Calculated properties

- diffusion of the pair of substitutional S and a vacancy on Rh sites along the Σ5 (310)[001] symmetric tilt grain boundary in CsCl-type RhAl: DFT-r2SCAN (remark: not checked against measurements) migration barrier (along [001]) 2.07 eV
- orthorhombic iridium monosilicide in Pnma, No. 62, Pd_{i} diffusion, c > a > b: RPBE on r2SCAN geometries (remark: not checked against measurements) migration barrier (along [010]) 1.51 eV, migration barrier (in all three dimensions) 2.14 eV, solution energy at the highest saddle (against bulk Pd) 3.11 eV, energy of the true interstitial above the lowest form, where it takes a host atom's site 0.61 eV, migration barrier as a true interstitial, never resting on a host atom's site 1.22 eV
- WC-type tantalum nitride, migration of the P_{N}–V_{N} pair, path: the lowest for long-range travel within one plane: DFT-r2SCAN (remark: a doubtful electronic state; not checked against measurements) migration barrier 5.09 eV
- cubic trimolybdenum silicide in Pm-3n, No. 223, Co diffusion via vacancies, replacing molybdenum, with a molybdenum-site vacancy as its partner: optB86b-vdW on r2SCAN geometries (remark: not checked against measurements; an upper bound; activation energies built on it missed their lab check) migration barrier (in all three dimensions) 1.95 eV, top of the highest hop in which the guest moves (above the lowest guest-vacancy pair) 1.18 eV